Computed values

Formula, Space group, Case, Theory, Remark, Result
the reaction Al(CH2CHCH2)(CH3)2* → Al(CH3)2* + CH2CHCH2* on Al/Ir-terminated IrAl(110), -, -, optB88-vdW//rev-vdW-DF2, the same calculation in rev-vdW-DF2 missed its lab check, activation energy (Ea) relative to the adsorbed reactant state 0.47 eV; apparent activation energy relative to the gas-phase reactant -2.17 eV
amorphous InGaZnO4 (a-InGaZnO4), -, "Ga atom (neighbours O at 1.85, 1.85, 1.87 and 1.87 Å; nearest metal Ga at 3.03 Å; 3.84 Å from the defect) at interstitial H (charge +1; as a hydroxyl; nearest metals Zn at 2.2 Å, Zn at 2.4 Å, In at 2.5 Å, Ga at 2.7 Å and Ga at 2.8 Å)", HSE06 ΔSCF on r2SCAN geometries, "not checked against measurements; a learned potential made the glass; without the cell's charged background, about 0.2 eV higher per unit of positive charge", core-electron binding energy shift ΔCEBE of Ga 2p from the Ga mean in the defect-free film 0.35 eV
"SiOCH model surface of methylated a-SiO2 (2.8 Si-CH3/nm², 1.4 OH/nm²)", -, "dicarbonyl(cyclopentadienyl)cobalt adsorbed, in-plane cell area 1.45 nm²", r2SCAN+rVV10, one patch of a glass that a learned potential made; the slab may have a lower form, "shift in the slab cell's dipole moment caused by adsorption (positive end towards vacuum counted as positive) 0.03 e Å; shift in the adsorption energy due to zero-point vibrations 0.03 eV; harmonic entropy change of adsorption, ΔS_ads(250 °C, 1 bar) -183 J/(mol K)"
reaction of the SiGe model cluster SiH2(GeH3)-GeH3 with OH⁻ and N(CH3)4⁺ in water that breaks the Si–Ge bond, -, "3 more waters included explicitly, 1 mol dm⁻³ etchant with its components already associated, proceeds associatively", LC-ωPBE-D3(BJ)/SMD//B3LYP-D4, this method missed its lab check; the change with temperature is unreliable; a structure keeps a stray imaginary mode; the vibrations don't confirm a saddle; ωB97M-V's barriers for Ge and SiGe are far above those from measured etch rates, log10(k_Eyring/s⁻¹) per bond at 80 °C with 1 mol/L pre-associated etchant 3.6
gas-phase reaction N2H4 → 2 NH2, -, -, r2SCAN-D4//PBE0-D3(BJ), not checked against measurements, enthalpy of reaction at 298 K 245.4 kJ mol⁻¹
clean tungsten (110) surface, -, "reaction HfCp(OMe)3 → Hf(OMe)3* + C5H5* (HfCp(OMe)3 = (cyclopentadienyl)trimethoxohafnium), in-plane cell area 1.13 nm²", RPBE//r2SCAN+rVV10, not checked against measurements, adsorbed-product state energy with respect to the isolated reactants (with annealing of the surface) -0.99 eV
alpha-quartz GeO2, P3121, "Al on Ge's site, with the pure elements as reservoirs", hybrid DFT (HSE06), not checked against measurements, formation energy (EF = Eg/2) -1.85 eV; stable charge state q at midgap EF -1 e; formation energy at the VBM for charge state 0 -0.49 eV; formation energy at the VBM for charge state -1 1.08 eV
zircon-type HfSiO4, -, "indium at the silicon position, using elemental reference phases for the atomic chemical potentials", hybrid DFT (HSE06), not checked against measurements, formation energy (EF = Eg/2) 6.68 eV; stable charge state q at midgap EF -1 e; formation energy at the VBM for charge state -1 10.29 eV; formation energy at the VBM for charge state -3 22.40 eV